r²SCAN+rVV10 run on (100) HfF4 surface, reaction Hf(PMe3)* + PMe3(g) → Hf(PMe3)2* at a top Hf atom (originally bonded to 6 F), 1.52 nm² cell (remark: not checked against measurements; a state may be metastable) finished: reaction energy of the ligand's uptake = -0.48 eV
B2GP-PLYP-D3(BJ)//ωB97X-D3(BJ) run on gas-phase dissociative electron attachment e⁻ + FeCp(OH) → Fe(OH)⁻ + Cp (remark: not checked against measurements) finished: thermochemical threshold energy at 0 K = 2.51 eV
HSE06 (partly with r²SCAN force constants) + T-matrix and Boltzmann transport run on cubic BAs in F-43m, Zn on B's site, charge -1, no free-carrier scattering, 1e20 defects/cm³ (remark: the same calculation in r2SCAN missed its lab check on dopants that give free carriers) finished: lattice thermal conductivity at 300 K (free paths limited by boundaries to 20 nm) = 18.7 W/(m K), lattice thermal conductivity at 300 K (free paths limited by boundaries to 100 nm) = 48.8 W/(m K), lattice thermal conductivity at 300 K (free paths limited by boundaries to 1000 nm) = 94.8 W/(m K)
ωB97M-V/SMD//B3LYP-D4 run on H2SO4-aided reaction of Si(OH)3-NHSiH3 (SiN cluster model) with liquid water to break the Si-N bond, 3 further explicit waters, etchant at 1 mol/L, its parts already together, an alternative to the lowest path found, associative path (remark: this method missed its lab check; ωB97M-V's Si-N barriers are far below those from measured etch rates) finished: Gibbs energy barrier at 25 °C (largest rise from the reactants or any minimum reached first) = 29.1 kJ/mol
r²SCAN on HSE06 geometries run on α-quartz SiO2 in P3221, B on Si's site next to interstitial Cu, charge -1, spin 1/2, about C2 symmetry, nucleus: O with 2 Si at 1.59 to 1.65 Å, 3.57 Å from the atom with the most spin, mean of 2 alike (remark: this charge is never the stable one) finished: quadrupole coupling eQVzz/h of ¹⁷O = -5.23 MHz, net spin on the atom (in its Voronoi cell) = 0.012 electrons
rev-vdW-DF2 run on bare (0001) surface of α-Al2O3, ordered monolayer of the sulfonic acid C10H5F17O3S (R-SO3H → RSO3* + H*, R = 1H,1H,2H,2H-perfluorodecyl, H* on a surface anion), 2.04 molecules per nm², 2 per cell (remark: a surface atom has sunk, which raises the work function, and another form may be as low) finished: number of gauche bonds in the tails = 1 per cell, mean number of bonds to the surface = 2 per molecule, mean bond length from the molecule's O to the surface's Al = 1.86 Å, bond length from the molecule's F to the surface's Al = 1.93 Å
r²SCAN+rVV10 run on In adatom on free-standing monolayer 2H-MoS2 (remark: depends on the cell's size; a carrier spreads over the cell; not checked against measurements) finished: formation energy when neutral (from solid In) = 1.15 eV
DFT (r2SCAN) run on Ce-doped monoclinic ZrO2 (P21/c) with 12.5% of cation sites substituted, clamped to the polar phase's (001) plane at 0% biaxial strain, in its own lowest orientation, one quasi-random Zr28Ce4O64 cell (remark: not checked against measurements) finished: mean static permittivity (at fixed strain) = 21.9, static permittivity normal to the film (at fixed strain, with its long axis along the film's normal and its twofold axis in the film's plane) = 18.7, mean optical permittivity = 5.10, lowest principal static permittivity (at fixed strain) = 18.4, middle principal static permittivity (at fixed strain) = 23.4, highest principal static permittivity (at fixed strain) = 24.0
r²SCAN on r²SCAN+rVV10 geometries run on free-standing (01-11) film of 6 cation layers cut from hexagonal (P-3m1) La2O3, indexed on a 3.9 × 3.9 × 6.1 Å cell, 2×1 cell, with 5 H2O taken up on each face per 55 Å² cell (remark: not checked against measurements) finished: energy relative to the bulk hexagonal (P-3m1) phase and free H2O at 0 K = -225.7 meV per cation
HSE06 on r²SCAN geometries run on a-InGaZnO (In:Ga:Zn = 1:1:2), O atom (bonded to 2 In, 1 Ga and 1 Zn; 3.24 Å from the defect) at an O vacancy holding two H (charge +2; as one H on metal and a hydroxyl; the missing O was bonded to 2 In and 2 Zn; nearest metals In at 2.0 Å, Zn at 2.5 Å, In at 2.8 Å, Zn at 3.1 Å and Zn at 3.5 Å) (remark: such values missed their lab check; a learned potential made the glass) finished: quadrupole coupling C_Q of ¹⁷O = 1.74 MHz
ωB97M-V/SMD//B3LYP-D4 with no outer waters run on complexation reaction [NbOF2(OH)(H2O)2] + HF ⇌ [NbOF3(H2O)2] + H2O in aqueous medium (remark: not checked against measurements, and ωB97M-V/SMD's mean absolute error on binding constants is 8.1 log units) finished: log10 of the equilibrium constant at 25 °C = 7.0, standard Gibbs energy of reaction at 25 °C = -40.0 kJ/mol
optB88-vdW//r²SCAN+rVV10 run on clean copper (111) surface, reaction C4H10O3P* + H2 → BuPO3H2 + H* at a full inhibitor layer of butylphosphonic acid (bound by BuPO3H2 → PC4H10O3* + ½ H2; 5.4 per nm²), 1.48 nm² cell (remark: r2SCAN+rVV10 missed its lab check on layers' densities and losses) finished: reaction energy (from the separated reactants to the adsorbed products) = -0.15 eV, reaction energy (from the separated reactants to the separated products) = 1.69 eV, desorption energy of the gaseous product = 1.85 eV
ωB97M-V/SMD//B3LYP-D4 run on the aqueous cleavage of the Si-C bond of Si(OH)3-CH2SiH3 (a cluster model of SiC or SiCO) by F⁻ with NH4⁺, 3 further explicit waters, etchant at 1 mol/L, its parts already together, associative path (remark: this method missed its lab check) finished: gas-phase electronic part of the Gibbs energy barrier at 25 °C = 25.7 kJ/mol, continuum solvation part of the Gibbs energy barrier at 25 °C = 49.5 kJ/mol, zero-point part of the Gibbs energy barrier at 25 °C = 5.6 kJ/mol, thermal enthalpy part of the Gibbs energy barrier at 25 °C = -1.8 kJ/mol, entropic (-TΔS) part of the Gibbs energy barrier at 25 °C = 58.0 kJ/mol
r²SCAN+rVV10 run on adsorbate-free Ru(0001), surface Ru atom (bonded to H and 9 Ru, and to C and Hf of the adsorbate; 0.1 Å above the adsorbate-free surface's top heavy atom) beside reacted Hf(MeCp)2Me(OMe) (split into C13H17HfO (on Ru) and CH3 (on Ru)), coverage 0.63 per nm² (remark: other products may be lower) finished: bond length Ru-H = 2.01 Å, shortest bond length Ru-Ru = 2.62 Å, longest bond length Ru-Ru = 2.79 Å, bond length Ru-C (to the adsorbate) = 2.42 Å, bond length Ru-Hf (to the adsorbate) = 3.24 Å
r²SCAN ΔSCF on r²SCAN+rVV10 geometries run on Si(100)-(2×1) with two Cl atoms per dimer, one at each end, Ga atom (in C2H6Ga; bonded to 2 C, and to Cl of the surface) of reacted GaMe3 (split into C2H6ClGa (with Cl from the slab, with no bond to the surface) and CH3 (on Si)), coverage 0.85 per nm² (remark: not checked against measurements; other products may be lower) finished: core-level Ga 2p3/2 binding-energy shift (relative to Ga bonded to 3 C in gaseous GaMe3) = 0.04 eV, initial-state part of the Ga 2p3/2 shift (relative to Ga bonded to 3 C in gaseous GaMe3) = 1.16 eV, final-state (screening) part of the Ga 2p3/2 shift (relative to Ga bonded to 3 C in gaseous GaMe3) = -1.12 eV
B2GP-PLYP-D3(BJ)//ωB97X-D3(BJ) run on gaseous AsH2(OMe), name: methoxyarsine (remark: not checked against measurements) finished: vertical ionization energy = 10.22 eV, adiabatic ionization energy = 9.09 eV
CCSD(T)//ωB97X-D3(BJ) run on gas-phase dissociation AlMe2(NMe3) → AlMe(NMe3) + CH3 (remark: not checked against measurements) finished: bond dissociation energy at 0 K = 2.31 eV
ωB97M-V/C-PCM//B3LYP-D4 run on wet-etch step in which aqueous H3PO4 breaks the Si-H bond of Si(OSiH3)3-H (cluster model for native oxide on silicon), 3 further explicit waters, etchant at 1 mol/L, associative path (remark: this method missed its lab check) finished: Gibbs energy barrier at 25 °C (largest rise from the reactants or any minimum reached first) = 115.7 kJ/mol, log10 of the Eyring rate per bond in s⁻¹ (25 °C, 1 mol/L of etchant) = -7.5
DFT (r2SCAN) run on polar o-Hf0.5Zr0.5O2 with 6.25% of the cations replaced by Ti, stress-free, one quasi-random Hf15Zr15Ti2O64 cell, uniform polarization reversal with the polar and spacer layers swapping roles (remark: not checked against measurements) finished: energy of the reversed state relative to the start, with the dopants left in place = 0.0 meV per formula unit, spontaneous polarization (half the charge switched along c) = 50.4 μC/cm²
optB88-vdW//rev-vdW-DF2 run on reaction Co(CH3CH(CH2)CH3)Cl* → Co(CH3C(CH2)CH3)Cl* + H* on Al/Co-terminated CoAl(110) (remark: this method puts whole depositions too far uphill; the program warned about an electronic state) finished: reaction energy (each species adsorbed separately) = -0.71 eV
LAK + Boltzmann transport with a constant mean free path run on PtPb4 in P4/nbm, r2SCAN structure (remark: the same calculation in r2SCAN missed its lab check; the mean Hall coefficient's sign depends on the scattering that is assumed) finished: apparent carrier density from the size of the mean Hall coefficient at 295 K = 1.97 ×10²² cm⁻³, Hall mobility at 295 K per nm of mean free path = 1.89 cm²/(V s)
DFT (r2SCAN) run on a-InGaZnO (In:Ga:Zn = 2:1:3), O atom (bonded to 3 Zn; 3.22 Å from the defect) at an O vacancy (charge 0; the missing O was bonded to 1 In, 1 Ga and 2 Zn; nearest metals Zn at 1.7 Å, In at 1.7 Å, Ga at 2.0 Å, Zn at 2.4 Å and Zn at 3.5 Å) (remark: not checked against measurements; a learned potential made the glass; it may ionize in a larger cell; includes a lasting rearrangement of the glass; with the core hole its sign may differ) finished: initial-state O 1s binding-energy shift (relative to its element's mean in the defect-free film) = -0.31 eV, initial-state O 1s binding-energy shift (relative to the same atom without the defect) = -0.16 eV
harmonic transition-state theory on r²SCAN+rVV10//rev-vdW-DF2 run on cleavage of COH* into OH* and a carbon adatom on the Si/Ti-terminated (131) facet of C54-phase TiSi2 (axis convention a < b < c) (remark: the same calculation in rev-vdW-DF2 missed its lab check on barriers; the surface itself rearranges) finished: log10 of the forward rate constant in s⁻¹ (200 °C) = 10.6, log10 of the forward rate constant in s⁻¹ (300 °C) = 11.1, log10 of the forward rate constant in s⁻¹ (400 °C) = 11.4, log10 of the backward rate constant in s⁻¹ (300 °C, per site at unit coverages) = -3.0
transition-state theory on RPBE run on Ge monomer on Co(0001) (remark: the same calculation in r2SCAN+rVV10 missed its lab check on barriers; only a scale, as the barrier is under 3 kT) finished: rate per path of hopping in the easiest direction (25 °C) = 5.7e+11 s⁻¹, rate per path of hopping in the easiest direction (100 °C) = 6.5e+11 s⁻¹, rate per path of hopping in the easiest direction (250 °C) = 7.5e+11 s⁻¹, rate per path of hopping in the easiest direction (400 °C) = 8.1e+11 s⁻¹
hybrid DFT (HSE06) run on beta-Si3N4 in P63/m, C on the N site neighboring B on the Si site, charge -1, spin 1/2, on the N site with 3 Si at a mean 1.73 Å, about Cs symmetry, nucleus: Si with 4 N at 1.71 to 1.75 Å, 4.1 Å from the atom with the most spin, mean of 2 alike finished: net spin on the atom (in its Voronoi cell) = 0.002 electrons, net p spin on the atom (in its PAW sphere) = 0.001 electrons
DFT (r2SCAN) run on zinc blende SiC, Ag interstitial, in the lowest form on its migration path (remark: a rival form or path lies close; not checked against measurements) finished: isotropic principal value of the elastic dipole (positive if it expands the crystal) (charge +1, Fermi level at the valence band top) = 28.3 eV
a collision-limit estimate on ωB97M-V//PBE0-D3(BJ) with Lindemann falloff run on gas-phase reaction CH3C(O)CHCO → OCCHCO + CH3 (remark: not checked against measurements) finished: log10 of an upper bound on the rate constant in s⁻¹ (300 °C, in 100 Pa of N2) = -13.6
r²SCAN on r²SCAN+rVV10 geometries run on bare Rh(111), C atom (in C5O5W; bonded to O and W, and to Rh of the surface; one of 2 alike) of the adsorbed product of the step W(CO)5* → W(CO)4* + CO* (earlier: W(CO)6 dissociates at its bond to CO), coverage 1.01 per nm² (remark: the product may have lower forms) finished: Bader charge of C (ground state) = 0.76 e, Bader charge of C (with the core hole, counting its charge) = 0.11 e, adsorbate's gain of Bader electrons with the core hole (which overstates the charge transfer) = 1.02
r²SCAN+rVV10 run on amorphous RuO2 film on Ru(0001) bearing 3.8 OH/nm² (model of the native oxide on Ru), butylphosphonic acid adsorbed, 1.57 nm² cell (remark: a lower, reacted state exists; one patch of a glass that a learned potential made) finished: change in the cell's dipole moment on adsorption (positive if its positive end points outward) = 0.34 e Å, change in work function on adsorption = -0.38 eV, zero-point correction to the adsorption energy = 0.06 eV, harmonic entropy of adsorption (250 °C, 1 bar) = -243 J/(mol K)
r²SCAN+rVV10 run on clean Si0.25Ge0.75(001)-2×1, band of the symmetric Si-H stretch of SiH2 bonded to two Si (one mode per cell) at the reacting site after the step Si2H6(g) → Si2H5* + H* (at the two atoms of one dimer (bare Si and bare Si)), 2.5 nm² cell (remark: the product may have lower forms) finished: harmonic wavenumber = 2175 cm-1, anharmonic wavenumber (Morse estimate) = 2098 cm-1, harmonic wavenumber with D in place of H = 1556 cm-1
LAK on r²SCAN geometries run on amorphous Ga2O3, O atom (bonded to 3 Ga; 3.68 Å from the defect) at an O vacancy (charge +2; the missing O was bonded to 3 Ga; nearest metals Ga at 2.4 Å, Ga at 2.5 Å, Ga at 2.6 Å, Ga at 3.5 Å and Ga at 3.5 Å) (remark: such values missed their lab check; a learned potential made the glass; includes a lasting rearrangement of the glass) finished: quadrupole coupling C_Q of ¹⁷O = 3.45 MHz
LAK run on IrO2 in P42/mnm, r2SCAN structure finished: ballistic conductance per area (across the (001) plane) = 0.514 ×10¹⁵ S/m², ballistic conductance per area (across the (100) plane) = 0.687 ×10¹⁵ S/m², ballistic conductance per area (across the (110) plane) = 0.650 ×10¹⁵ S/m², ballistic conductance per area (across the (101) plane) = 0.574 ×10¹⁵ S/m², ballistic conductance per area (across the (111) plane) = 0.605 ×10¹⁵ S/m²